DFT results

Q: What does PET-OMAD-S (machine-learned potential) give for the (0001) surface of TaW2Mo2 (R-3m) (13.7 Å film)?
A: The surface energy is 3.14 J m⁻².

Task: estimate the DFT (r2SCAN) result for an In$_2$GeSTe$_2$(1 1 0) slab (I4mm) (film 5.9 angstroms in thickness).
Answer: surface energy 0.12 J m⁻²

Q: What does MACE-MPA-0 (machine-learned potential) give for a BaMgBi$_2$(1 0 0) slab (P4/nmm) (film 9.3 angstroms in thickness)?
A: The surface energy is 0.46 J m⁻².

Task: estimate the DFT-PBEsol result for a β-RbCO$_2$(0 1 0) slab (film 16.9 angstroms in thickness).
Answer: surface energy 1.40 J m⁻²

Task: estimate the DFT-PBEsol result for the (110) surface of Hf2Pt2GaBi (I-42d) (6.7 Å film).
Answer: surface energy 1.74 J m⁻²

Q: What does TM give for a CaHfIr(1 0 0) slab (P4/nmm) (film 6.7 angstroms in thickness) (remark: doubtful: it includes the strain energy of another functional's geometry)?
A: The surface energy is 1.52 J m⁻².

Q: What does DFT-PBEsol give for a Pt$_2$NiAl$_4$(10-10) slab (R-3m) (film 6.0 angstroms in thickness)?
A: The surface energy is 1.84 J m⁻².

Task: estimate the DFT-PBEsol result for a LaZn$_2$In(0 0 1) slab (Pmma) (film 7.7 angstroms in thickness).
Answer: surface energy 0.73 J m⁻²

Task: estimate the DFT-PBEsol result for a Cs$_2$TlMnCl$_6$(1 1 0) slab (Fm-3m) (film 7.5 angstroms in thickness).
Answer: surface energy 0.17 J m⁻²

Q: What does MS1 give for a Cd$_3$Hg$_2$S$_2$Te$_3$(0 1 0) slab (Cm) (film 4.4 angstroms in thickness) (remark: doubtful: it includes the strain energy of another functional's geometry)?
A: The surface energy is 0.14 J m⁻².

Task: estimate the DFT (r2SCAN) result for the (010) surface of Ag2PdF4 (P21/c) (13.1 Å film) (remark: doubtful: it includes the strain energy of another functional's geometry).
Answer: surface energy 0.46 J m⁻²

Task: estimate the mBEEF result for a GeSi$_5$C$_2$(11-20) slab (P3m1) (film 5.0 angstroms in thickness) (remark: doubtful: it includes the strain energy of another functional's geometry).
Answer: surface energy 0.95 J m⁻²

Task: estimate the r2SCAN+SOC result for the (11-20) surface of CaScCu2Ge2 (P-3m1) (8.4 Å film) (remark: doubtful: it includes the strain energy of another functional's geometry).
Answer: surface energy 1.34 J m⁻²

Task: estimate the HISS result for the (0001) surface of Au3Sn3Bi (R-3) (12.1 Å film) (remark: doubtful: it includes the strain energy of another functional's geometry).
Answer: surface energy 0.41 J m⁻²

Task: estimate the DFT (LDA) result for the (010) surface of Pb3SeTe2 (Pmmn) (12.7 Å film) (remark: doubtful: it includes the strain energy of another functional's geometry).
Answer: surface energy 0.26 J m⁻²

Task: estimate the BEEF-vdW result for a MgPtO$_3$(11-20) slab (R3c) (film 7.7 angstroms in thickness) (remark: doubtful: it includes the strain energy of another functional's geometry).
Answer: surface energy 1.78 J m⁻²

Q: What does DFT (r2SCAN) give for a Cs$_2$SrSn$_2$S$_4$(1 0 0) slab (C2/m) (film 7.9 angstroms in thickness)?
A: The surface energy is 0.15 J m⁻².

Q: What does PET-OMat-S (machine-learned potential) give for a SrLaCo(1 0 0) slab (Cmcm) (film 3.9 angstroms in thickness) (remark: doubtful: a label or description may not fit the structure that was computed)?
A: The surface energy is 0.36 J m⁻².

Task: estimate the DFT (r2SCAN) result for a MgTi$_2$C(11-20) slab (R3m) (film 7.7 angstroms in thickness).
Answer: surface energy 2.16 J m⁻²

Q: What does PET-OMat-S (machine-learned potential) give for a Nb$_2$GaC(11-20) slab (R-3m) (film 7.8 angstroms in thickness)?
A: The surface energy is 2.25 J m⁻².

Q: What does DFT (r2SCAN) give for a Fe$_2$Ni(1 0 0) slab (Pnma) (film 10.0 angstroms in thickness)?
A: The surface energy is 2.40 J m⁻².

Task: estimate the DFT (r2SCAN) result for a Ti$_5$Ru$_6$As(0 0 1) slab (Immm) (film 12.9 angstroms in thickness).
Answer: surface energy 2.86 J m⁻²

Task: estimate the HSEsol+SOC result for the (100) surface of ZrWGe (Pnma) (14.0 Å film) (remark: doubtful: it includes the strain energy of another functional's geometry).
Answer: surface energy 3.29 J m⁻²

Q: What does rMS-RPBEl give for the (110) surface of LiZrRhPb (F-43m) (11.5 Å film) (remark: doubtful: it includes the strain energy of another functional's geometry)?
A: The surface energy is 1.44 J m⁻².